Calculations on the reaction Sc(Me-amd)3* → Sc(Me-amd)2* + Me-amd* on Al/Sc-terminated Al3Sc(111) precovered with 2.0 Me-amd per nm² (2.03 nm² cell, Me-amd: N,N'-dimethylacetamidinate) with harmonic transition-state theory on RPBE//rev-vdW-DF2 (remark: the layer rearranges into a higher form than its reference, and a lower one may exist; any barrier to entering the layer is left out; may be too fast, as any rise to the separated fragments isn't counted) yield a base-10 logarithm of the reaction probability per incident gas molecule at 300 °C, if not blocked by the layer of -43.0.
Calculations on the (Li$_\text{Zn}$ + F$_\text{i}$) complex in monoclinic InGaZnO$_{4}$ (IGZO) (space group P2/m, no. 10) (Ga and Zn ordered in rows, charge -1, spin 1/2, about C1 symmetry, nucleus: In with 6 O at 2.14 to 2.23 Å, 5.04 Å from the atom with the most spin) with r²SCAN on HSE06 geometries (remark: the isotropic part lacks core polarization) yield an indium-115 isotropic HFC constant of -4.93 MHz and an axial component of the ¹¹⁵In hyperfine tensor, (A∥ − a$_{iso}$)/2 of 0.18 MHz.
With r²SCAN molecular dynamics, we obtain for the recoil ejection of F from the surface of fluorinated α-Al2O3(0001), with 15.3 bridging F per nm² (kick 50° from the outward normal at a random open azimuth to the F atom, which has 2 F-Al bonds to the surface and is outermost, 1.37 nm² cell at 0 K, one trajectory after a recoil of 13.18 eV) a force on fluorine directed back towards the surface at 7.28 fs of 2.36 eV/Å, a force on fluorine directed back towards the surface at 15.13 fs of -0.06 eV/Å, a force on fluorine directed back towards the surface at 23.52 fs of 1.44 eV/Å, a force on fluorine directed back towards the surface at 31.73 fs of 1.75 eV/Å, a force on fluorine directed back towards the surface at 42.78 fs of 1.18 eV/Å and a force on fluorine directed back towards the surface at 53.5 fs of 0.67 eV/Å.
Calculations on the Mo$_\text{Al}$ defect in rhombohedral perovskite lanthanum aluminate (optimal growth conditions for doping, Mo at 0 eV and Al at -3.65 eV on a chemical-potential scale where the pure elements are 0) with r²SCAN with HSE06 band edges (remark: not checked against measurements) yield a formation energy E$_{f}$ of the defect with charge +3 for a Fermi level at the top of the valence band of -7.21 eV, a formation energy E$_{f}$ of the defect with charge +2 for a Fermi level at the top of the valence band of -4.86 eV, a formation energy E$_{f}$ of the defect with charge +1 for a Fermi level at the top of the valence band of -2.01 eV, a formation energy E$_{f}$ of the defect with charge 0 for a Fermi level at the top of the valence band of 1.38 eV, a formation energy E$_{f}$ of the defect with charge -1 for a Fermi level at the top of the valence band of 6.56 eV and a ΔH$_{f}$ (E$_{F}$ = E$_{VBM}$ + E$_{g}$/2) of 0.46 eV.
With transition-state theory with Eckart tunneling on ωB97M-V//ωB97X-D3(BJ), we obtain for the gas-phase reaction Co(acac)2 + OH → Co(CH$_{3}$C(O)CHC(CH$_{2}$)O)(acac) + H$_{2}$O (acac: acetylacetonate) (remark: not checked against measurements) a log₁₀ of the rate coefficient in cm³ molecule⁻¹ s⁻¹ at 100 °C in the high-pressure limit of -12.9, a log₁₀ of the rate coefficient in cm³ molecule⁻¹ s⁻¹ at 200 °C in the high-pressure limit of -12.8, a log₁₀ of the rate coefficient in cm³ molecule⁻¹ s⁻¹ at 300 °C in the high-pressure limit of -12.8 and a log₁₀ of the rate coefficient in cm³ molecule⁻¹ s⁻¹ at 400 °C in the high-pressure limit of -12.7.
Calculations on interstitial H in amorphous Sn-Zn oxide (Sn:Zn = 1:2) (154-atom sample no. 2) with HSE06 + transition-state theory with r²SCAN prefactors (remark: a learned potential made the glass; the activation energy is too high, to judge by measurements on In-Ga-Zn oxides) yield a log D (base 10, D in cm²/s) for the +1 charge state at 100 °C of -16.1, a log D (base 10, D in cm²/s) for the +1 charge state at 200 °C of -12.7, a log D (base 10, D in cm²/s) for the +1 charge state at 300 °C of -10.5 and a log D (base 10, D in cm²/s) for the +1 charge state at 400 °C of -9.0.
Calculations on the (As$_\text{B}$ + Si$_\text{B}$) complex in cubic boron arsenide (space group F$\bar{4}$3m, no. 216) (charge-state-specific ground-state geometry) with HSE (remark: the pair may not be bound; not checked against measurements) yield an ε(0/+) − E$_{v}$ of 1.40 eV, a pressure coefficient of the energy separation from the VBM up to the (+1/0) level of -10 meV/GPa and a ∂(E$_{CBM}$ − ε(+1/0))/∂P of 3 meV/GPa.
Calculations on the Co$_\text{Al}$ defect in AlN (aluminum nitride) (charge -1, spin 3/2, about C3v symmetry, nucleus: Al with 4 N at 1.89 Å, 4.99 Å from the atom with the most spin) with DD-PBE0 on HSE06 geometries (remark: the isotropic part lacks core polarization) yield an isotropic ²⁷Al HFCC of 1.06 MHz and a ²⁷Al anisotropic hyperfine constant b (A∥ = a + 2b) of 0.25 MHz.
Calculations on a bilayer of BiTeBr (Te-Bi-Br from the bottom) in AbC BaC stacking (stacking sequence read from the bottom up, capital letters denote anions) with r²SCAN+rVV10 yield a vertical distance between the nearest atomic planes of adjacent layers of 3.148 Å, an interlayer C-mode frequency (rigid-layer approximation) of 12.3 cm^-1 and an interlayer breathing mode of rigid layers of 21.5 cm^-1.
With HSE06 on r²SCAN geometries, we obtain for an O atom (bonded to 1 Ga and 3 Zn at 1.88 to 2.22 Å) in amorphous Ga-Zn mixed oxide with a molar Ga-to-Zn ratio of 1:2 (quenched sample no. 6, free of defects) (remark: such values missed their lab check; a learned potential made the glass) a ¹⁷O quadrupolar coupling constant C_Q of -2.71 MHz.
With HSE06 ΔSCF on r²SCAN+rVV10 geometries, we obtain for a surface Ge atom (bonded to H and 2 Ge, and to N of the adsorbate; 1.7 Å below the adsorbate-free surface's top heavy atom) beside reacted NF3 (split into F2N (on Ge) and F (on Ge)) on (OH + H)/Ge(100)-(2×1) (one pair per dimer, all OH on one side of the row) (adsorbed at a surface density of 0.78 × 10¹⁴ per cm²) (remark: a 3p hole stands in for the 3d one; other products may be lower) a Ge 3d5/2 BE (vs. E$_{vac}$ of the adsorbate-free surface, one-point calibration to experiment) of 34.78 eV and a Ge 3d5/2 binding energy shift relative to the substrate peak of 0.82 eV.
With r²SCAN-D4/SMD//B3LYP-D4, we obtain for NH$_{3}$-promoted Si–N hydrolysis of the silicon nitride model cluster Si(NH$_{2}$)(OH)$_{2}$-NHSiH$_{3}$ in water (3 additional explicit water molecules, 1 M etchant, associative mechanism) (remark: this method missed its lab check) a Gibbs free energy of association of the separated reactants into the reactant complex at 25 °C of 11.7 kJ mol⁻¹, a Gibbs free energy difference ΔG at 25 °C of transition state 1 (Si-O formation accompanied by H transfer) with respect to the sum of the isolated reactants of 41.1 kJ mol⁻¹, a ΔG(INT1, adduct) at 25 °C relative to separated reactants of 12.2 kJ mol⁻¹, a Gibbs free energy of the second intermediate (adduct) relative to the separated reactants at 25 °C of -7.3 kJ mol⁻¹, a Gibbs free energy of TS3 (H transfer) relative to the separated reactants at 25 °C of 23.4 kJ mol⁻¹ and a G(INT3, adduct) − G(separated reactants) at 25 °C of 18.3 kJ mol⁻¹.
With r²SCAN+rVV10, we obtain for a supported Re_6 cluster on bare TiC(100) (not reacted with the substrate) (remark: this method missed its lab check) an energy of the heaped or upright form relative to the flat-lying form of 1.45 eV.
With DD-RSH-CAM, we obtain for the Be$_\text{Zn}$ defect in cubic ordered Mg$_{0.125}$Zn$_{0.875}$Se (space group F$\bar{4}$3m, no. 216) (ordered-alloy host, Wyckoff position 24g, coordinated by 4 Se atoms (mean bond length 2.46 Å)) an only stable charge state of 0.00 e.
With r²SCAN, we obtain for an O atom (bonded to 3 Ga; 2.08 Å from the defect) at an O vacancy (charge +2; the missing O was bonded to 3 Ga; nearest metals Ga at 2.4 Å, Ga at 2.7 Å, Ga at 2.8 Å, Ga at 3.0 Å and Ga at 3.0 Å) in non-crystalline Ga$_{2}$O$_{3}$ (remark: not checked against measurements; a learned potential made the glass; without the cell's charged background, about 0.2 eV higher per unit of positive charge; with the core hole its sign may differ) an initial-state O 1s core-level binding energy shift relative to the O average in the defect-free film of 0.60 eV and an initial-state chemical shift of the O 1s XPS binding energy from the same atom's defect-free value of 0.45 eV.
With harmonic transition-state theory on rev-vdW-DF2, we obtain for the reaction Ir(EtCp)(cod)* → Ir(cyclo[CCH2CH2CHCHCH2CH2CH])(EtCp)* + H* on Ir(111) precovered with 5.6 CO per nm² (1.61 nm² cell, cod: 1,5-cyclooctadiene) (remark: this method missed its lab check on clean surfaces' barriers; the barrier may be too high, as the path starts above the reactants' lowest state; any barrier to entering the layer is left out; may be too fast, as any rise to the separated fragments isn't counted) a base-10 logarithm of the reaction probability per incident gas molecule at 300 °C, if not blocked by the layer of -1.8.
With HSE, we obtain for Al on Si's site next to Ge on Si's site in alpha-quartz SiO2 (space group P3221) (net spin 1 μB at charge 0 and 0 μB at charge -1) an acceptor ionization energy (-/0) of 1.36 eV and an E$_{c}$ − ε(-/0) of 6.46 eV.
Calculations on an N atom (bonded to H and 2 Si, and to Si of the surface) of intact adsorbed SiMe3(NHSiMe3) on bare NiSi(010), in the setting Pnma, whose b is the shortest axis (coverage 0.44 per nm²) with r²SCAN+rVV10 (remark: the thin slab distorts; the surface is metastable, as it has a lower form; at best metastable, as a reacted form is lower) yield a r(N-H) of 1.03 Å, a shortest N–Si bond length of 1.86 Å, a distance from N to its farthest bonded Si neighbor of 1.87 Å, an adsorbate–surface N–Si bond length of 2.03 Å and a vertical offset Δz from the highest non-H atom of the pre-adsorption surface of 2.1 Å.
With r²SCAN+rVV10, we obtain for a free-standing (011) slab of nonpolar orthorhombic (Pbcn) ZrO$_{2}$ with 8 cation layers (hkl relative to a 5.0 Å × 5.6 Å × 5.2 Å cell, unpassivated) (remark: not checked against measurements; the Pbcn crystal isn't quite a minimum; it may have no barrier to the lower form; only metastable) a cation layer 1–2 spacing (surface layer = 1, avg. of both sides) of 1.832 Å and a cation layer 2–3 spacing (surface layer = 1, avg. of both sides) of 1.655 Å.
Calculations on AlH$_{2}$Cl* → AlHCl* + H* on D0₂₃-ZrAl$_{3}$(110), Al-terminated with harmonic transition-state theory on rev-vdW-DF2 (remark: this method missed its lab check on barriers) yield a log10(k$_{f}$/s⁻¹) at 200 °C of 10.1, a log10(k$_{f}$/s⁻¹) at 300 °C of 10.7, a log10(k$_{f}$/s⁻¹) at 400 °C of 11.1, a lg(k$_{rev}$/s⁻¹) at 300 °C, site-normalised, unit coverages of 11.8 and a log10 of the probability of reaction per surface impingement from the gas at 300 °C of 0.0.
With r²SCAN, we obtain for cubic ZnS (zinc sulfide) (space group F$\bar{4}$3m, no. 216) (under [111] uniaxial tensile stress) a transverse strain along [1$\bar{1}$0] at 13.8% tensile strain of -2.0 %, a transverse strain along [1$\bar{1}$0] at 15% tensile strain of -1.9 % and a transverse strain along [1$\bar{1}$0] at 17.5% tensile strain of -1.5 %.
Calculations on the reaction SiH3CH3* → CH3* + SiH3* on Co/Si-terminated CoSi(100) precovered with 20.5 Co per nm² (1.17 nm² cell) with harmonic transition-state theory on RPBE//rev-vdW-DF2 (remark: the path may rise further; only an estimate, as no saddle converged; further bonds break past the saddle) yield a log10 of the probability of reaction per surface impingement from the gas at 300 °C of 0.0.
With HSE06 on r²SCAN geometries, we obtain for a Zn atom (bonded to 5 O at 2.03 to 2.19 Å) in amorphous In-Ga-Zn-O (In:Ga:Zn = 2:1:3) (quenched sample no. 6, free of defects) (remark: such values missed their lab check; a learned potential made the glass) an electric quadrupole interaction constant C_Q(⁶⁷Zn) of 16.6 MHz.
With r²SCAN, we obtain for an O atom (bonded to 3 Ga; 3.64 Å from the defect) at an O vacancy (charge 0; the missing O was bonded to 3 Ga; nearest metals Ga at 1.9 Å, Ga at 2.2 Å, Ga at 2.4 Å, Ga at 2.6 Å and Ga at 3.9 Å) in amorphous In-Ga mixed oxide with a molar In-to-Ga ratio of 1:5 (remark: not checked against measurements; a learned potential made the glass; with the core hole its sign may differ) an initial-state O 1s core-level binding energy shift relative to the O average in the defect-free film of -0.19 eV and an initial-state chemical shift of the O 1s XPS binding energy from the same atom's defect-free value of -0.12 eV.
Calculations on the reaction CoCl$_{2}$* + SiCl$_{3}$* → CoCl* + SiCl$_{4}$* on the Co/Si-terminated CoSi$_{2}$(110) surface with RPBE//rev-vdW-DF2 (remark: the saddle is only one stage's, and another may be higher; a much lower path may exist; DFT didn't follow the whole path) yield an activation barrier from reactants adsorbed at infinite separation of 2.07 eV.
With harmonic transition-state theory on RPBE//rev-vdW-DF2, we obtain for the surface reaction Al(CH$_{2}$CHCH$_{2}$)I$_{2}$_ads → AlI$_{2}$_ads + CH$_{2}$CHCH$_{2}$_ads on NiAl(100), Al termination a log10(k$_{f}$/s⁻¹) at 200 °C of 9.1, a log10(k$_{f}$/s⁻¹) at 300 °C of 9.7, a log10(k$_{f}$/s⁻¹) at 400 °C of 10.1 and a log10 of the probability of reaction per surface impingement from the gas at 300 °C of 0.0.
Calculations on a Ga atom (bonded to 4 O; 3.86 Å from the defect) at interstitial H (charge -1; as H on metal; nearest metals Ga at 1.6 Å, Ga at 2.3 Å, Ga at 2.6 Å, Ga at 3.0 Å and Ga at 3.2 Å) in amorphous Ga-Zn mixed oxide with a molar Ga-to-Zn ratio of 5:1 with r²SCAN (remark: not checked against measurements; a learned potential made the glass; usually not the lowest form at this charge; without the cell's charged background, about 0.2 eV higher per unit of positive charge; with the core hole its sign may differ) yield an initial-state Ga 1s core-level binding energy shift relative to the Ga average in the defect-free film of 0.15 eV and an initial-state chemical shift of the Ga 1s XPS binding energy from the same atom's defect-free value of -0.11 eV.
With RPBE on r²SCAN geometries, we obtain for the Be$_\text{Ta}$ defect in hexagonal TaN (tantalum nitride) (space group P$\bar{6}$2m, no. 189) (most favorable crystallographically distinct site) (remark: not checked against measurements; may not be converged with the cell's size) a Be impurity formation energy, referenced to bulk Be and bulk Ta of 1.79 eV.
With G0W0@ωB97X-D3(BJ)//ωB97X-D3(BJ), we obtain for gaseous Si(NMe2)3(OH) (name: tris(dimethylamino)(hydroxy)silane) a BE of occupied level 7 (levels counted from the highest, degeneracies grouped) of 13.0 eV, a BE of occupied level 8 (levels counted from the highest, degeneracies grouped) of 13.7 eV, a BE of occupied level 9 (levels counted from the highest, degeneracies grouped) of 13.9 eV, a BE of occupied level 10 (levels counted from the highest, degeneracies grouped) of 14.9 eV, a BE of occupied level 11 (levels counted from the highest, degeneracies grouped) of 15.1 eV and a BE of occupied level 12 (levels counted from the highest, degeneracies grouped) of 15.3 eV.
Calculations on the (N$_\text{O}$ + N$_\text{O}$) complex in cubic yttrium oxide (charge +2, spin 1, about C2 symmetry, nucleus: Y with 5 O at 2.17 to 2.28 Å and 1 N at 2.56 Å, 2.56 Å from the atom with the most spin, mean of 4 alike) with r²SCAN on HSE06 geometries yield a Voronoi spin population of the atom of 0.027 electrons.
Calculations on a Ga atom (with a share of the trapped electrons; neighbours O at 1.84, 1.95 and 2.07 Å; nearest metal Ga at 2.64 Å; 1.54 Å from the defect) at an O vacancy (charge 0; the missing O was bonded to 3 Ga; nearest metals Ga at 1.4 Å, Ga at 1.5 Å, Ga at 2.8 Å, Ga at 3.4 Å and Ga at 3.6 Å) in amorphous Ga-Zn oxide (Ga:Zn = 2:1) with r²SCAN (remark: such values missed their lab check; a learned potential made the glass; includes a lasting rearrangement of the glass; the sign means little, as η is near 1) yield a ⁷¹Ga C_Q of 23.6 MHz and an asymmetry parameter of the nuclear quadrupole interaction of 0.95.
With r²SCAN, we obtain for the B20 CoSi(001) / NaCl-type TiN(111) (7 atomic planes, Ti termination) / B20 CoSi(001) interface stack (stacking sequence from the bottom, 5:12:5 surface-cell match, coherency strain at most 2.4%, relative azimuthal rotation of close-packed rows between neighbours 7° then 7°) (remark: this method missed its lab check; an idealized interface) a work of adhesion at the bottom CoSi/TiN interface of 3.92 J m-2.